clean (111)-oriented Cu2O surface, surface Cu atom (bonded to O; 2.8 Å below the adsorbate-free surface's top heavy atom; one of 4 alike) beside reacted AlMe2Cl (split into CH3AlCl (on Cu and O) and CH3O (with O from the slab, with no bond to the surface)), coverage 0.81 per nm² | r2SCAN on r2SCAN+rVV10 geometries (remark: another termination may be more stable; the surface is metastable, as it has a lower form; other products may be lower) | Bader atomic charge q(Cu) in the electronic ground state: 0.28 e | Q_Bader of Cu (final state, incl. core-hole charge): 0.81 e | CLS_max − CLS_min for Cu 2p3/2 over like atoms (initial state): 0.24 eV
pristine copper (111) substrate, surface Cu atom (bonded to 9 Cu, and to Al of the adsorbate; level with the adsorbate-free surface's top heavy atom; one of 2 alike) beside intact adsorbed AlMe2(OiPr), coverage 0.67 per nm² | r2SCAN on r2SCAN+rVV10 geometries | Bader atomic charge q(Cu) in the electronic ground state: -0.15 e | Q_Bader of Cu (final state, incl. core-hole charge): 0.34 e